- tetragonal La2InSn9 (P4/mmm): r²SCAN resistivity times mean free path along worst axis 20.0 ×10⁻¹⁶ Ω m²